Simulation summary

Compound; Space group; System; Method; Remark; Highest zone-center phonon frequency [cm-1]
rhombohedral CdCrF6; R-3; keeping the ZnCrF6 lattice; r2SCAN; without LO-TO splitting; 645
rhombohedral F6NiPt; R-3; +0.75% equibiaxial strain in (10-10); SevenNet-0 (machine-learned potential); without LO-TO splitting; 580
GaPSe4; P-42c; -; HSE06+D3; without LO-TO splitting; 465
orthorhombic BaInPtSn2; Imm2; -0.8% equibiaxial strain in (001); PBEsol; without LO-TO splitting; 181
tetragonal CdIn2MgPt2; P-4m2; +2% biaxial (001) strain at constant perpendicular cell length; PBEsol; without LO-TO splitting; 233
monoclinic CdSe3TeZn3; Cm; uniaxially strained by -1.5% along [001]; PBEsol; without LO-TO splitting; 203
tetragonal AuGa2Zr; P4/mmm; pressure: 1.5 GPa; HSE06; without LO-TO splitting; 230
RbKCaO2; I4mm; -; LDA; without LO-TO splitting; 519